Simulation summary

Compound & System & Method & Remark & Optical permittivity along a & Optical permittivity along b & Optical permittivity along c \\
\hline
perovskite AgTaO3 & stress-free, space group R-3c, pseudocubic axes a ≤ b ≤ c & PBEsol & the same calculation in PBEsol on the r2SCAN+rVV10 structure missed its lab check & 6.93 & 6.93 & 6.98 \\